DFT results

Task: estimate the RPBE result for N diffusion along the Σ3 (112)[1-10] symmetric tilt grain boundary in bcc W (remark: the same calculation in r2SCAN missed its lab check).
Answer: N interstitial migration barrier along [1-10] 1.71 eV and N interstitial migration barrier along [11-1] 1.87 eV

Q: What does r²SCAN give for N diffusion along the coincidence interface of Ir(111) with Ti-terminated TiN(111) (matched at 16:13 surface cells, rotated by 13.9°, TiN strained by 0.8% and 0.8%) (remark: this method missed its lab check; an idealized interface)?
A: The N interstitial migration barrier along [-101] is 1.96 eV and the N interstitial migration barrier along [1-21] is 1.96 eV.